First-principles data

With LDA on r2SCAN+rVV10 geometries, we obtain for a zero-bias MIM junction of FE Hf0.5Zr0.5O2(001) (Pca2_1) with W(110) on both sides (8 cation planes thick, ordered alloy, bcc W strained to fit the film, abrupt single-domain model, polarization counted from cubic fluorite, with Nb in place of all the outermost cations and 1/2 O added for each outermost cation at its top interface) (remark: not checked against measurements) a change in mean electron barrier of both interfaces on polarization reversal (P_up − P_down) of -0.25 eV and an energy asymmetry between the polar states, E(P_up) − E(P_down) of -0.64 J m⁻².